We ran vdW-DF2 on MgMn2Cl6 in No. 12 (remark: not the ground state) and found that its volume per atom is 23.9 Å³ per atom.

When Hf2Rh6C in No. 225 is calculated with vdW-DF3-opt1, the D(E) averaged from about 0.2 eV below to about 0.2 eV above E_F is 0.674 states/eV per atom.

We ran r2SCAN on the (001) surface plane of ordered Ta0.2Nb0.8 in No. 87 (4.9 Å thick film) and found that its D(E) averaged from about 0.2 eV below to about 0.2 eV above E_F is 0.844 states/eV per atom.

We ran PBEsol on a Sb dopant on a Zn site (Sb_Zn) in Zn4SnGeO8 in No. 119 (1 of 8 replaced) and found that its theoretical widest band gap in the vicinity of the Fermi level is 0.390 eV and its theoretical highest occupied to lowest unoccupied eigenvalue gap is 0.000 eV.

We ran r2SCAN on Ti3W4 in No. 166 and found that its lattice parameter along the a axis is 4.498 Å, its c lattice constant is 19.21 Å, its theoretical density is 13.01 g/cm^3, its mean nearest-neighbour distance is 2.718 Å and its smallest interatomic separation is 2.682 Å.

When RbLiCrO4 in No. 173 is calculated with BLYP, the theoretical widest band gap in the vicinity of the Fermi level is 2.980 eV and the theoretical highest occupied to lowest unoccupied eigenvalue gap is 2.980 eV.

When BaHfAs2 in R-3m is calculated with PET-OMat-S (machine-learned potential), the second-order elastic constant C44 is 51.80 GPa, the VRH Poisson's ratio is 0.258, the polycrystalline longitudinal sound velocity is 4.003 km/s, the polycrystalline shear wave velocity is 2.288 km/s and the Debye temperature (elastic) is 252.4 K.

When a neutral native Si interstitial (Si_i) in tugtupite (Na4BeAlSi4O12Cl) (46-atom supercell, referenced to the pure elements) is calculated with HSE06, the defect formation energy is 4.37 eV.

We ran BEEF-vdW on As substituting for Se in CdHg3SeTe3 in R3m (1 in 4) (remark: doubtful: it includes the strain energy of another functional's geometry) and found that its substitution energy E_sub is 1.15 eV.

We ran LDA on the (110) surface plane of RbK2P in No. 225 (14.0 Å thick film) and found that its E_vac − E_VBM is 2.74 eV.

When MoW3Pt4 in Fmm2 is calculated with r2SCAN, the formation energy from the elements is -0.27 eV atom⁻¹.

When As substituting for Si in Pd2Si in Fm-3m (1 in 8) is calculated with PBEsol, the substitution energy E_sub is 1.14 eV.

When GaAlNSb in Cc is calculated with LDA (remark: doubtful: it includes the strain energy of another functional's geometry), the formation energy from the elements is -0.40 eV atom⁻¹.

We ran SevenNet-0 (machine-learned potential) on Sc5NO5 in No. 12 and found that its arithmetic mean of the Voigt and Reuss shear moduli is 71.61 GPa, its polycrystalline Young's modulus (Hill) is 184.4 GPa, its VRH Poisson's ratio is 0.287, its polycrystalline longitudinal sound velocity is 7.701 km/s, its polycrystalline shear wave velocity is 4.207 km/s and its Debye temperature (elastic) is 611.9 K.

We ran r2SCAN on a neutral Mg vacancy (V_Mg) in MgMnO2 in No. 12 (32-site supercell) and found that its theoretical widest band gap in the vicinity of the Fermi level is 0.609 eV and its theoretical highest occupied to lowest unoccupied eigenvalue gap is 0.210 eV.

We ran PET-OMAD-S (machine-learned potential) on the (010) surface plane of ZrTaW2C4 in No. 11 (4.7 Å thick film) and found that its surface energy is 3.11 J/m2.

When chromium diarsenide (CrAs2) in No. 34 is calculated with PBEsol+DMFT, the maximum PM-phase persistent d-shell moment is 2.469 μ_B and the largest unscreened (instantaneous) d-shell local moment is 2.885 μ_B.

When WPd4 in No. 87 is calculated with r2SCAN, the volume per atom is 14.9 Å³ per atom.

We ran r2SCAN+rVV10 on Zr6MnIn2 in No. 189 and found that its D(E) averaged from about 0.4 eV below to about 0.4 eV above E_F is 1.022 states/eV per atom.

We ran LDA on the (010) surface of SbAlTe3 in P21/m (8.1 Å film) and found that its theoretical min. direct gap is 1.122 eV.

When the (010) surface plane of CoRhAs2 in No. 11 (3.5 Å thick film) is calculated with r2SCAN-L (remark: doubtful: it includes the strain energy of another functional's geometry), the surface energy is 0.45 J/m2.

We ran PBEsol on neutral antisite vanadium on the Ti sublattice (4-fold site) in Ti2VC2 in No. 12 (30-atom supercell, referenced to the pure elements) and found that its defect formation energy is 0.39 eV.

We ran r2SCAN on the (110) surface of Fe3CoPt4 in P4/mmm (5.7 Å film) and found that its mean nearest-neighbour distance is 2.630 Å, its film thickness (nucleus to nucleus) is 4.294 Å and its smallest interatomic separation is 2.564 Å.

We ran revTPSS on a sheet of CrAlSe3 in P21/m (2 layers) and found that its magnetization M is 0.60 Bohr magnetons per atom.